Simulation summary

With r²SCAN, we obtain for N on Si's site at the Si core of the Frank partial of vacancy type in SiC [P63mc] (4H polytype, Burgers vector 1/4[0001], line along ⟨11-20⟩, fault plane (0001), lowest core structure found, one defect per 12.3 Å of line) a nearest-neighbor distance of N in bulk, q = +1 of 1.67 angstrom and a Lowdin charge of N, bulk defect in charge state +1 of 0.05 e.
With r²SCAN, we obtain for N_i at the 90° Shockley partial in cubic Ge [Fd-3m, #227] (Burgers vector 1/6⟨112⟩, line along ⟨110⟩, glide plane (111), core structure: glide set, with the double-period reconstruction, one defect per 16.1 Å of line) a nearest-neighbor distance of N in bulk, q = -1 of 1.78 angstrom and a Lowdin charge of N, bulk defect in charge state -1 of -0.87 e.